With WC, we obtain for L12 Pd3Au an average Fermi velocity of 2.844 10⁵ m/s.